Relaxed structures from a DFT study of O on C's site at the Si core of the Lomer edge dislocation in SiC (F-43m)

They can include metastable forms and reference structures, such as a clean host or a free molecule. Learned potentials proposed many of the starting structures, and made any amorphous part.

The defect in the dipole's cell (C279OSi280, charge +2), relaxed in r2SCAN:
560
Lattice="15.3561 -15.482 -1.5404 15.3562 15.482 1.5401 0 0 12.3218" pbc="T T T"
Si 15.328 -13.818 0.006
C 13.93 -12.654 -0.001
C 17.002 -12.733 -0.004
Si 15.752 -9.396 0
Si 18.835 -9.435 -0.001
Si 12.739 -9.317 0
Si 9.731 -9.208 0
C 14.28 -8.265 0
C 17.319 -8.306 -0.001
C 20.435 -8.347 0.001
C 8.188 -8.195 0
C 11.269 -8.204 0
Si 6.647 -5.169 0
Si 9.718 -5.153 0
Si 12.733 -5.071 0
Si 15.733 -4.989 0
Si 18.821 -4.945 0
Si 21.963 -4.875 0
Si 25.113 -4.879 0
C 8.17 -4.158 0
C 5.169 -4.062 0
C 11.191 -4.054 0
C 14.162 -3.906 0
C 17.214 -3.86 0
C 20.338 -3.789 0
C 26.74 -3.795 0
C 23.54 -3.692 0
Si 3.765 -0.97 0
Si 7.072 -0.994 0
Si 9.363 -1.032 0
Si 1.024 -0.662 0
Si 12.216 -0.681 0
Si 15.259 -0.585 0
Si 18.359 -0.516 0
Si 28.708 -0.53 0
Si 21.552 -0.364 0
Si 25.53 -0.367 0
C 15.072 -14.907 1.539
Si 14.078 -11.562 1.541
Si 17.132 -11.631 1.54
C 18.773 -10.567 1.533
C 15.673 -10.493 1.538
C 12.681 -10.374 1.54
Si 8.187 -7.186 1.54
Si 11.27 -7.183 1.54
Si 14.288 -7.195 1.54
Si 17.327 -7.191 1.54
Si 20.435 -7.195 1.542
Si 23.542 -7.199 1.542
C 6.638 -6.175 1.54
C 9.727 -6.167 1.538
C 12.776 -6.116 1.54
C 15.788 -6.083 1.54
C 18.867 -6.073 1.54
C 21.987 -6.032 1.541
Si 8.168 -3.147 1.529
Si 5.24 -3.034 1.537
Si 11.123 -3.016 1.54
Si 14.044 -2.824 1.541
Si 17.099 -2.759 1.541
Si 20.256 -2.665 1.541
Si 26.816 -2.672 1.541
Si 23.537 -2.536 1.541
C 6.724 -1.982 1.519
C 9.596 -2.04 1.537
C 12.443 -1.758 1.541
C 15.465 -1.671 1.541
C 18.56 -1.612 1.54
C 28.517 -1.618 1.542
C 21.772 -1.48 1.54
C 25.311 -1.481 1.541
Si 10.176 1.435 1.547
Si 13.34 1.597 1.542
Si 16.424 1.66 1.541
Si 19.443 1.756 1.54
Si 27.654 1.759 1.542
Si 22.259 2.085 1.54
Si 24.837 2.085 1.541
C 4.843 2.644 1.518
C 11.601 2.662 1.542
C 14.767 2.758 1.541
C 17.819 2.829 1.54
C 20.704 3.047 1.54
C 26.393 3.048 1.54
C 23.548 3.322 1.54
Si 6.627 5.968 1.544
Si 9.754 5.956 1.543
Si 12.902 6.037 1.541
Si 15.983 6.08 1.541
Si 18.995 6.157 1.54
Si 22.004 6.271 1.54
C 8.19 7.118 1.541
C 11.297 7.128 1.54
C 14.414 7.172 1.54
C 17.454 7.215 1.54
C 20.461 7.273 1.54
Si 18.988 10.39 1.54
Si 12.893 10.521 1.541
Si 15.972 10.463 1.54
C 17.542 11.545 1.54
C 14.5 11.607 1.54
C 3.865 -1.827 1.577
Si 3.092 1.605 1.558
Si 6.38 1.559 1.603
C 8.185 2.44 1.55
C 5.926 0.4 3.031
Si 15.315 -13.818 3.082
C 13.92 -12.652 3.08
C 16.975 -12.725 3.079
Si 15.75 -9.397 3.08
Si 18.833 -9.439 3.08
Si 12.738 -9.317 3.08
Si 9.73 -9.208 3.081
C 14.278 -8.265 3.08
C 17.318 -8.307 3.078
C 20.433 -8.349 3.081
C 8.188 -8.194 3.081
C 11.269 -8.203 3.08
Si 6.648 -5.163 3.08
Si 9.718 -5.15 3.074
Si 12.734 -5.071 3.08
Si 15.734 -4.99 3.081
Si 18.821 -4.946 3.081
Si 21.964 -4.875 3.081
Si 25.115 -4.878 3.082
C 8.17 -4.151 3.069
C 5.176 -4.055 3.079
C 11.192 -4.054 3.079
C 14.164 -3.907 3.081
C 17.215 -3.86 3.081
C 20.339 -3.789 3.081
C 26.743 -3.793 3.082
C 23.541 -3.691 3.081
Si 7.052 -1.024 3.09
Si 9.349 -1.037 3.084
Si 4.172 -0.673 3.081
Si 12.21 -0.68 3.083
Si 1.116 -0.589 3.086
Si 15.257 -0.585 3.081
Si 18.359 -0.516 3.081
Si 28.726 -0.518 3.082
Si 21.552 -0.364 3.081
Si 25.534 -0.365 3.081
C 10.482 0.38 3.083
C 2.807 0.515 3.077
C 13.58 0.516 3.081
C 16.668 0.576 3.081
C 19.764 0.672 3.081
C 27.33 0.674 3.08
C 22.728 1.068 3.08
C 24.365 1.069 3.081
Si 8.201 3.613 3.099
Si 4.929 3.775 3.086
Si 11.474 3.766 3.084
Si 14.612 3.849 3.082
Si 17.661 3.915 3.081
Si 20.612 4.097 3.081
Si 26.481 4.1 3.081
Si 23.547 4.286 3.081
C 6.605 4.797 3.084
C 9.783 4.791 3.083
C 12.972 4.922 3.082
C 16.069 4.991 3.081
C 19.056 5.107 3.081
C 22.016 5.269 3.081
C 25.077 5.27 3.081
Si 11.29 8.277 3.082
Si 14.396 8.278 3.083
Si 17.44 8.276 3.082
Si 20.459 8.288 3.081
C 9.74 9.448 3.082
C 12.857 9.4 3.082
C 15.934 9.387 3.084
C 18.951 9.359 3.083
Si 17.62 12.583 3.106
Si 14.598 12.696 3.087
C 16.24 13.781 3.092
C 15.071 -14.907 4.621
Si 14.074 -11.561 4.621
Si 17.125 -11.628 4.621
C 18.764 -10.561 4.621
C 15.667 -10.49 4.621
C 12.678 -10.372 4.621
Si 8.188 -7.183 4.62
Si 11.269 -7.181 4.619
Si 14.288 -7.196 4.62
Si 17.328 -7.193 4.621
Si 20.434 -7.196 4.621
Si 23.543 -7.199 4.621
C 6.641 -6.172 4.62
C 9.727 -6.164 4.616
C 12.777 -6.116 4.62
C 15.789 -6.084 4.621
C 18.867 -6.074 4.621
C 21.988 -6.032 4.621
Si 8.187 -3.166 4.621
Si 5.254 -3.015 4.622
Si 11.128 -3.016 4.621
Si 14.046 -2.824 4.621
Si 17.099 -2.759 4.621
Si 20.257 -2.665 4.621
Si 26.826 -2.668 4.621
Si 23.54 -2.535 4.621
C 6.769 -2.035 4.618
C 9.605 -2.045 4.621
C 3.936 -1.755 4.616
C 12.448 -1.759 4.621
C 15.467 -1.671 4.621
C 18.561 -1.612 4.621
C 28.529 -1.614 4.621
C 21.773 -1.48 4.621
C 25.317 -1.48 4.621
Si 10.152 1.439 4.623
Si 6.254 1.46 4.622
Si 3.052 1.603 4.625
Si 13.335 1.597 4.622
Si 16.422 1.66 4.621
Si 19.442 1.756 4.621
Si 27.65 1.759 4.621
Si 22.258 2.085 4.621
Si 24.835 2.085 4.621
C 8.185 2.419 4.62
C 4.789 2.659 4.618
C 11.597 2.658 4.621
C 14.765 2.757 4.621
C 17.818 2.829 4.621
C 20.704 3.047 4.621
C 26.389 3.048 4.621
C 23.547 3.322 4.621
Si 6.624 5.962 4.625
Si 9.754 5.955 4.625
Si 12.902 6.037 4.623
Si 15.984 6.08 4.622
Si 18.996 6.158 4.622
Si 22.005 6.271 4.621
C 8.188 7.117 4.622
C 11.298 7.129 4.622
C 14.415 7.172 4.623
C 17.455 7.214 4.622
C 20.462 7.273 4.622
Si 18.995 10.396 4.625
Si 12.897 10.524 4.624
Si 15.979 10.468 4.631
C 17.549 11.545 4.641
C 14.506 11.608 4.626
Si 15.315 -13.818 6.16
C 13.92 -12.652 6.162
C 16.975 -12.725 6.162
Si 15.75 -9.396 6.162
Si 18.833 -9.439 6.162
Si 12.737 -9.315 6.161
Si 9.73 -9.206 6.161
C 14.278 -8.264 6.162
C 17.318 -8.307 6.163
C 20.433 -8.349 6.161
C 8.188 -8.192 6.161
C 11.267 -8.2 6.161
Si 6.651 -5.161 6.161
Si 9.724 -5.156 6.161
Si 12.737 -5.072 6.161
Si 15.735 -4.99 6.161
Si 18.821 -4.945 6.161
Si 21.965 -4.875 6.161
Si 25.118 -4.877 6.161
C 8.183 -4.166 6.161
C 5.179 -4.054 6.161
C 11.197 -4.056 6.161
C 14.166 -3.907 6.161
C 17.216 -3.86 6.161
C 20.34 -3.789 6.161
C 26.748 -3.792 6.161
C 23.543 -3.691 6.161
Si 7.046 -1.031 6.161
Si 9.345 -1.036 6.161
Si 4.183 -0.672 6.161
Si 12.207 -0.679 6.161
Si 1.124 -0.583 6.161
Si 15.256 -0.584 6.161
Si 18.359 -0.516 6.161
Si 28.73 -0.516 6.161
Si 21.553 -0.364 6.161
Si 25.536 -0.365 6.161
C 5.906 0.386 6.161
C 10.48 0.38 6.161
C 2.805 0.515 6.161
C 13.579 0.516 6.161
C 16.667 0.576 6.161
C 19.764 0.672 6.161
C 27.33 0.673 6.161
C 22.728 1.068 6.161
C 24.364 1.068 6.161
Si 8.189 3.592 6.161
Si 4.912 3.772 6.161
Si 11.47 3.764 6.161
Si 14.611 3.849 6.161
Si 17.661 3.915 6.161
Si 20.612 4.097 6.161
Si 26.479 4.101 6.161
Si 23.546 4.286 6.161
C 6.598 4.79 6.161
C 9.778 4.786 6.161
C 12.971 4.92 6.161
C 16.069 4.99 6.161
C 19.056 5.106 6.161
C 22.016 5.269 6.161
C 25.076 5.271 6.161
Si 11.292 8.279 6.162
Si 14.4 8.28 6.164
Si 17.444 8.278 6.163
Si 20.462 8.29 6.162
C 9.742 9.448 6.162
C 12.861 9.402 6.163
C 15.939 9.388 6.167
C 18.956 9.36 6.164
Si 14.627 12.717 6.163
Si 17.686 12.654 6.165
C 16.269 13.807 6.161
C 15.072 -14.907 7.703
Si 14.078 -11.562 7.701
Si 17.132 -11.631 7.702
C 18.773 -10.567 7.708
C 15.673 -10.492 7.704
C 12.681 -10.373 7.702
Si 8.188 -7.183 7.702
Si 11.269 -7.18 7.704
Si 14.288 -7.195 7.702
Si 17.328 -7.191 7.702
Si 20.435 -7.195 7.7
Si 23.543 -7.199 7.699
C 6.641 -6.172 7.702
C 9.727 -6.164 7.706
C 12.777 -6.116 7.702
C 15.789 -6.083 7.702
C 18.868 -6.073 7.701
C 21.988 -6.032 7.701
Si 8.186 -3.166 7.702
Si 5.254 -3.015 7.7
Si 11.128 -3.016 7.701
Si 14.046 -2.824 7.701
Si 17.1 -2.759 7.701
Si 20.257 -2.665 7.701
Si 26.826 -2.668 7.701
Si 23.54 -2.535 7.701
C 6.769 -2.035 7.704
C 9.605 -2.045 7.702
C 3.936 -1.755 7.707
C 12.448 -1.758 7.701
C 15.467 -1.671 7.701
C 18.561 -1.612 7.701
C 28.529 -1.614 7.701
C 21.773 -1.48 7.701
C 25.317 -1.48 7.701
Si 10.152 1.439 7.699
Si 6.254 1.46 7.7
Si 3.052 1.603 7.697
Si 13.335 1.597 7.7
Si 16.423 1.66 7.701
Si 19.443 1.756 7.701
Si 27.65 1.759 7.701
Si 22.258 2.085 7.701
Si 24.835 2.085 7.701
C 8.185 2.419 7.702
C 4.789 2.659 7.705
C 11.597 2.658 7.701
C 14.765 2.757 7.701
C 17.818 2.829 7.701
C 20.704 3.047 7.701
C 26.389 3.048 7.701
C 23.547 3.322 7.701
Si 6.624 5.962 7.697
Si 9.754 5.955 7.698
Si 12.902 6.037 7.7
Si 15.985 6.08 7.701
Si 18.997 6.158 7.701
Si 22.006 6.272 7.701
C 8.188 7.116 7.7
C 11.298 7.128 7.701
C 14.415 7.17 7.701
C 17.457 7.214 7.701
C 20.464 7.273 7.701
Si 18.999 10.406 7.701
Si 12.905 10.529 7.701
Si 15.995 10.485 7.701
C 14.516 11.617 7.701
C 17.57 11.573 7.701
Si 15.328 -13.818 9.235
C 13.93 -12.653 9.243
C 17.002 -12.733 9.245
Si 15.752 -9.396 9.242
Si 18.835 -9.435 9.242
Si 12.739 -9.317 9.242
Si 9.731 -9.208 9.242
C 14.28 -8.265 9.242
C 17.319 -8.306 9.242
C 20.435 -8.347 9.241
C 8.188 -8.194 9.242
C 11.269 -8.203 9.242
Si 6.648 -5.163 9.243
Si 9.718 -5.149 9.248
Si 12.734 -5.071 9.242
Si 15.733 -4.989 9.241
Si 18.821 -4.945 9.241
Si 21.964 -4.875 9.241
Si 25.115 -4.878 9.24
C 5.176 -4.055 9.244
C 11.192 -4.053 9.243
C 14.163 -3.906 9.242
C 17.215 -3.86 9.241
C 20.339 -3.789 9.241
C 26.743 -3.794 9.24
C 23.542 -3.691 9.241
Si 7.052 -1.024 9.233
Si 9.349 -1.037 9.239
Si 4.172 -0.673 9.241
Si 12.21 -0.68 9.24
Si 1.116 -0.589 9.236
Si 15.257 -0.585 9.241
Si 18.359 -0.516 9.241
Si 28.726 -0.518 9.24
Si 21.552 -0.364 9.241
Si 25.534 -0.365 9.241
C 10.482 0.38 9.24
C 2.807 0.515 9.245
C 13.58 0.516 9.241
C 16.668 0.576 9.242
C 19.764 0.672 9.242
C 27.33 0.674 9.242
C 22.728 1.068 9.242
C 24.365 1.069 9.241
Si 8.201 3.613 9.224
Si 4.929 3.775 9.236
Si 11.474 3.765 9.238
Si 14.612 3.849 9.241
Si 17.661 3.915 9.241
Si 20.613 4.097 9.241
Si 26.481 4.101 9.241
Si 23.547 4.286 9.241
C 6.605 4.797 9.239
C 9.783 4.79 9.239
C 12.972 4.921 9.241
C 16.069 4.991 9.241
C 19.057 5.106 9.241
C 22.016 5.269 9.241
C 25.077 5.271 9.241
Si 11.292 8.278 9.24
Si 14.4 8.279 9.238
Si 17.444 8.278 9.24
Si 20.462 8.29 9.241
C 9.742 9.448 9.241
C 12.86 9.402 9.24
C 15.939 9.388 9.235
C 18.956 9.36 9.239
Si 14.627 12.717 9.24
Si 17.686 12.654 9.238
C 16.269 13.807 9.242
C 8.17 -4.151 9.254
C 5.926 0.4 9.291
C 3.865 -1.826 10.745
Si 6.38 1.559 10.72
C 15.075 -14.901 10.782
Si 14.081 -11.562 10.782
Si 17.14 -11.629 10.782
C 18.776 -10.561 10.782
C 15.677 -10.493 10.782
C 12.683 -10.374 10.782
Si 8.188 -7.186 10.782
Si 11.27 -7.183 10.782
Si 14.288 -7.195 10.782
Si 17.327 -7.19 10.782
Si 20.436 -7.195 10.782
Si 23.542 -7.199 10.781
C 6.638 -6.175 10.782
C 9.727 -6.167 10.784
C 12.776 -6.116 10.782
C 15.788 -6.082 10.782
C 18.868 -6.073 10.782
C 21.988 -6.032 10.782
Si 8.168 -3.146 10.794
Si 5.24 -3.034 10.785
Si 11.123 -3.016 10.783
Si 14.044 -2.824 10.781
Si 17.099 -2.759 10.782
Si 20.256 -2.665 10.782
Si 26.816 -2.672 10.781
Si 23.537 -2.536 10.781
C 6.724 -1.982 10.804
C 9.596 -2.039 10.785
C 12.443 -1.758 10.782
C 15.465 -1.671 10.782
C 18.56 -1.612 10.782
C 28.517 -1.618 10.78
C 21.772 -1.48 10.782
C 25.312 -1.481 10.781
Si 10.176 1.435 10.776
Si 3.092 1.605 10.764
Si 13.34 1.596 10.781
Si 16.424 1.66 10.782
Si 19.443 1.756 10.782
Si 27.654 1.759 10.78
Si 22.259 2.085 10.782
Si 24.837 2.085 10.781
C 8.185 2.44 10.772
C 4.843 2.644 10.805
C 11.601 2.662 10.781
C 14.767 2.758 10.782
C 17.819 2.829 10.782
C 20.705 3.047 10.782
C 26.393 3.048 10.782
C 23.548 3.322 10.782
Si 6.627 5.968 10.778
Si 9.755 5.956 10.779
Si 12.903 6.037 10.78
Si 15.984 6.08 10.781
Si 18.996 6.158 10.781
Si 22.005 6.271 10.781
C 8.19 7.118 10.78
C 11.298 7.128 10.781
C 14.415 7.172 10.78
C 17.456 7.214 10.78
C 20.462 7.273 10.781
Si 18.995 10.396 10.778
Si 12.897 10.524 10.779
Si 15.979 10.468 10.772
C 17.549 11.545 10.762
C 14.506 11.608 10.776
C 10.484 0.388 12.322
C 2.897 0.549 12.322
C 13.582 0.517 12.322
O 6.318 0.611 12.322
C 16.668 0.576 12.322
C 19.765 0.672 12.322
C 27.33 0.675 12.322
C 22.728 1.068 12.322
C 24.365 1.069 12.322
Si 8.196 3.621 12.322
Si 4.936 3.79 12.322
Si 11.475 3.765 12.322
Si 14.612 3.849 12.322
Si 17.661 3.915 12.322
Si 20.612 4.097 12.322
Si 26.483 4.1 12.322
Si 23.547 4.286 12.322
C 6.609 4.805 12.322
C 9.781 4.788 12.322
C 12.972 4.921 12.322
C 16.069 4.991 12.322
C 19.056 5.107 12.322
C 22.016 5.268 12.322
C 25.078 5.27 12.322
Si 11.29 8.277 12.321
Si 14.397 8.278 12.32
Si 17.44 8.276 12.32
Si 20.459 8.288 12.321
C 9.74 9.448 12.322
C 12.857 9.4 12.321
C 15.934 9.387 12.318
C 18.951 9.359 12.32
Si 17.62 12.583 12.297
Si 14.598 12.696 12.316
C 16.24 13.781 12.31
